Computed values

3-layer stack of α-In2Se3-type In2S3 (fourfold side up) in AcBbA BaCcB CbAaC stacking, site letters run upward through the stack, cations lowercase and anions uppercase | optB86b-vdW (remark: not checked against measurements; rough, as the gap is nearly or fully closed) | valence band maximum with respect to the top-surface vacuum level: -4.338 eV | energy of the conduction band bottom with the top-side vacuum level set to zero: -4.381 eV
a bilayer of PtSSe (S-Pt-Se from the bottom) in AbC AcB stacking, sites lettered from the bottom, anions in capitals | LDA (remark: not checked against measurements) | valence band maximum with respect to the top-surface vacuum level: -4.926 eV | energy of the conduction band bottom with the top-side vacuum level set to zero: -4.367 eV
AbC BaC-stacked SnSSe on ZrS2, with SnSSe ordered S-Sn-Se from the bottom, stacking notation starts at the bottom, capitals mark anions, common in-plane lattice imposed on the layers | rev-vdW-DF2 with spin-orbit coupling (remark: not checked against measurements) | valence band maximum at the Γ point with respect to the top-surface vacuum level: -5.866 eV | layer-resolved VBM weight (layer 1, numbered bottom to top): 0.00 % | layer-resolved VBM weight (layer 2, numbered bottom to top): 100 % | CBM energy at the M point referenced to the top-surface vacuum level: -5.290 eV | CBM weight on layer 1 from the bottom: 40 % | CBM weight on layer 2 from the bottom: 60 %
5-layer stack of H-MoTe2 in AbA BcB CaC BcB CaC stacking, site letters run upward through the stack, cations lowercase and anions uppercase | r²SCAN+rVV10 (remark: not checked against measurements) | valence band maximum at the Γ point with respect to the top-surface vacuum level: -5.015 eV | layer-resolved VBM weight (layer 1, numbered bottom to top): 2 % | layer-resolved VBM weight (layer 2, numbered bottom to top): 20 % | layer-resolved VBM weight (layer 3, numbered bottom to top): 45 % | layer-resolved VBM weight (layer 4, numbered bottom to top): 28 % | layer-resolved VBM weight (layer 5, numbered bottom to top): 5 %